| crystal | system | functional | remark | adsorption energy for molecular (undissociated) adsorption, negative if favourable [eV] |
|---|---|---|---|---|
| clean W(110) | MoCl5 adsorbed on a full inhibitor layer of pinacolborane (bound by HBpin → BC6H12O2* + ½ H2; 2.7 per nm²), 1.48 nm² periodic slab model | optB88-vdW//r2SCAN+rVV10 | not checked against measurements; it binds more strongly between the inhibitors; the adsorbed precursor is ionized, so this holds only at about one per cell | -2.07 |
| bare Cu(111) | (2,4-dimethylpentadienyl)(ethylcyclopentadienyl)ruthenium adsorbed on a full inhibitor layer of aniline (bound by aniline → C6H6N* + ½ H2; 5.4 per nm²), less one molecule per cell,, 1.48 nm² cell | r2SCAN+rVV10 | not checked against measurements | -0.61 |
| TiN(111), with a full layer of O in the places of the next N, and H on one O in three, carrying the product of O-H* + Ru(EtCp)(NC4H4) → O-Ru(EtCp)* + pyrrole | H2 adsorbed, 0.93 nm² periodic slab model | rev-vdW-DF2//r2SCAN+rVV10 | not checked against measurements; the precursor's own reaction is doubtful | -0.11 |
| methylated a-SiO₂ representing SiOCH, with surface densities of 2.8 nm⁻² for Si-CH₃ and 1.4 nm⁻² for OH | dimethylamine adsorbed on a full inhibitor layer of (dimethylamino)trimethylsilane (bound by SiMe3(NMe2) + H* → SiC3H9* + C2H7N; 0.7 per nm²), 1.45 nm² periodic slab model | ωB97M-V//r2SCAN+rVV10 | r2SCAN+rVV10 missed its lab check on layers' densities and losses; one patch of a glass that a learned potential made; the slab may have a lower form | -0.37 |